Hf5Te8 [C2/m] / r2SCAN / mean distance from Te to its 3 nearest neighbours 2.886 Å
Ba2Cu2Cr2TeS5 [Pm] / r2SCAN / mean distance from Te to its 3 nearest neighbours 2.687 Å / mean distance from S to its 3 nearest neighbours 2.435 Å
HfZrTiTe6 [Cm] / r²SCAN+D3(BJ) / mean distance from Te to its 3 nearest neighbours 2.850 Å
Cs3Bi3S3Te2Se [Cm] / HSE06 / mean distance from Te to its 3 nearest neighbours 3.120 Å / mean distance from Se to its 3 nearest neighbours 2.945 Å
InSb2Te2Se2 [P2/m] / rev-vdW-DF2 / mean distance from Te to its 3 nearest neighbours 3.030 Å / mean distance from Se to its 3 nearest neighbours 2.922 Å
Sc2In4Te5S3 [Pm] / r²SCAN+D3(BJ) / mean distance from Te to its 3 nearest neighbours 2.862 Å / mean distance from S to its 3 nearest neighbours 2.605 Å
ZrNbSn2Te4Se4 [Pm] / r²SCAN+D3(BJ) / mean distance from Te to its 3 nearest neighbours 2.899 Å / mean distance from Se to its 3 nearest neighbours 2.718 Å
Ta2WTe6 [C2/m] / r²SCAN+D3(BJ) / mean distance from Te to its 3 nearest neighbours 2.789 Å
Sb4TeSe5 [Cm] / r²SCAN+D3(BJ) / mean distance from Te to its 3 nearest neighbours 2.963 Å / mean distance from Se to its 3 nearest neighbours 2.864 Å
V3TeSe5 [Cm] / r²SCAN+D3(BJ) / mean distance from Te to its 3 nearest neighbours 2.741 Å / mean distance from Se to its 3 nearest neighbours 2.466 Å
TiSn2S2Te4 [C2/m] / r²SCAN+D3(BJ) / mean distance from Te to its 3 nearest neighbours 2.855 Å
HfZr2Se3TeS2 [Cm] / r²SCAN+D3(BJ) / mean distance from Te to its 3 nearest neighbours 2.891 Å / mean distance from S to its 3 nearest neighbours 2.564 Å
TiCr2Te6 [C2/m] / rVV10 / mean distance from Te to its 3 nearest neighbours 2.750 Å
Nb2Te3Se3 [Pm] / r²SCAN+D3(BJ) / mean distance from Te to its 3 nearest neighbours 2.826 Å / mean distance from Se to its 3 nearest neighbours 2.690 Å
Mo2Re2S5TeSe2 [Pm] / r²SCAN+D3(BJ) / mean distance from Te to its 3 nearest neighbours 2.718 Å / mean distance from Se to its 3 nearest neighbours 2.547 Å
Bi3GaS3Te2Se [Pm] / r²SCAN+rVV10 / mean distance from Te to its 3 nearest neighbours 3.002 Å / mean distance from Se to its 3 nearest neighbours 2.721 Å
W3S2Te2Se2 [Imm2] / r²SCAN+rVV10 / mean distance from Te to its 3 nearest neighbours 2.712 Å